zirconium molybdenum oxide ZrMo<sub>2</sub>O<sub>8</sub> (C2/m), +1.6% uniaxial strain along [001] | DFT-LDA | hole eff. mass (directional harmonic avg.) 2.203 m_e
intermetallic Ni<sub>4</sub>AuIn (C2/m), on the lattice of Pd4AuIn | DFT (PBEsol) | mean density of states in a window of roughly ±0.2 eV centred on E<sub>F</sub> 1.764 states/eV per atom | degree of spin polarisation around E<sub>F</sub> -52.16 % | largest on-site spin moment 0.308 Bohr magnetons
strontium ruthenium iron oxide Sr<sub>3</sub>RuFe<sub>2</sub>O<sub>9</sub> (P-3m1), +1% biaxial strain in the (11-20) plane, other dimensions held | HSE06 hybrid DFT | net magnetic moment μ 0.80 μ_B/atom
K2NiF4-type Ca2GeO4 (I4/mmm), +1.5% biaxial strain in the (001) plane, other dimensions held | TASK | average electron effective mass 0.49 m_e
NaRuFeP2 (F222), F222 order | v2-sregTM | mean density of states in a window of roughly ±0.4 eV centred on E<sub>F</sub> 0.517 states/eV per atom
samarium sulfide SmS<sub>2</sub> (P2<sub>1</sub>/c) | rVV10 | unit cell dimension a 8.275 Å | unit-cell parameter b 4.019 Å | cell length c 7.938 Å | crystal density 5.396 g/cm³ | mean nearest-neighbour distance 2.610 Å | angle between the a and c axes of the conventional cell 90.17 ° [measured: SmS2 (cubic): density = 5.66 g/cm³]
C<sub>3</sub>H<sub>5</sub>N<sub>3</sub>O<sub>8</sub> (Cmc2<sub>1</sub>) | TASK | calculated energy gap 4.45 eV
Kr (Fm-3m) | r2SCAN meta-GGA (remark: doubtful) | hole eff. mass (directional harmonic avg.) 2.971 m_e
intermetallic FeCu<sub>7</sub> (Fm-3m) | HISS (remark: not the ground state; without LO-TO splitting) | highest phonon wavenumber at q = 0 (without LO–TO splitting) 258 1/cm
copper silver niobium oxide Cu<sub>3</sub>AgNb<sub>4</sub>O<sub>12</sub> (P1) | PET-OMat-S (machine-learned potential) | atomic volume 11.8 Å^3/atom
intermetallic Ir<sub>8</sub>Ni (I4/mmm), +1.5% uniaxial strain along [100] | PET-OMat-S (machine-learned potential) | strain energy per atom 4.428 meV atom⁻¹ | applied uniaxial stress (σ > 0 for tension) 6.493 GPa
niobium ruthenium germanide NbRu<sub>5</sub>Ge<sub>4</sub> (P4/mmm) | PET-OMat-S (machine-learned potential) (remark: without LO-TO splitting) | highest phonon wavenumber at q = 0 (without LO–TO splitting) 273 1/cm
HfSb (P4/nmm) | BEEF-vdW (remark: doubtful: it includes the strain energy of another functional's geometry) | ΔE (vs. P63/mmc phase) -42.64 meV atom⁻¹
sodium lanthanum copper iodide NaLaCu<sub>2</sub>I<sub>6</sub> (R-3) | vdW-DF-C09 (remark: doubtful: it relaxed to a cell whose proportions differ from the given one's by over 8%) | average electron effective mass 0.92 m_e
zirconium titanium sulfide ZrTi<sub>3</sub>S<sub>8</sub> (P2/m) | DFT-LDA | calculated energy gap 0.00 eV
InNF (C2/m) | TASK | average electron effective mass 1.70 m_e